Simulation summary

| compound | symmetry | system | functional | G0W0 quasiparticle band gap (r2SCAN starting point) [eV] | smallest same-spin direct gap from G0W0 on top of r²SCAN [eV] | CBM exchange splitting ΔE<sub>ex</sub> (G₀W₀/r²SCAN) [eV] | energy separation between the spin-up and spin-down valence band maxima in single-shot GW starting from r2SCAN [eV] |
|---|---|---|---|---|---|---|---|
| SrPbLaFeO6 | P21 | start: r²SCAN | G0W0 from r²SCAN | 2.10 | 2.26 | 0.00 | 0.00 |
| rock-salt cobalt monoxide | Fm-3m | start: r²SCAN | G0W0 from r²SCAN | 2.16 | 2.68 | 0.00 | 0.00 |